Simulation summary

1. clean Pt(111), one impact of a neutral 6.8 eV Xe atom, incident at 30° from the normal, on a line that passes 0.61 Å from Pt at the top and 0.42 Å from Pt 2.3 Å below the top, slab at 0 K, depths below the host's highest atom, negative above it: r²SCAN molecular dynamics (remark: one trajectory, not a mean) nearest-neighbor distance of the projectile at t = 1.3 fs 4.45 Å, nearest-neighbor distance of the projectile at t = 24 fs 3.85 Å, nearest-neighbor distance of the projectile at t = 44.4 fs 3.35 Å, nearest-neighbor distance of the projectile at t = 65 fs 2.91 Å, nearest-neighbor distance of the projectile at t = 86.6 fs 2.60 Å, nearest-neighbor distance of the projectile at t = 113.2 fs 2.14 Å
2. clean W(100), one impact of a neutral 8 eV He atom, incidence ⊥ surface, top-layer W 0.90 Å off the incident axis, another W 1.31 Å off it at depth 1.5 Å, slab T = 0 K, depth from the top host atom (+ below, − above): r²SCAN molecular dynamics (remark: one trajectory, not a mean) nearest-neighbor distance of the projectile at t = 0.7 fs 3.49 Å, nearest-neighbor distance of the projectile at t = 4 fs 2.87 Å, nearest-neighbor distance of the projectile at t = 7.3 fs 2.26 Å, nearest-neighbor distance of the projectile at t = 10.8 fs 1.68 Å, nearest-neighbor distance of the projectile at t = 14.7 fs 1.32 Å, nearest-neighbor distance of the projectile at t = 15.5 fs 1.35 Å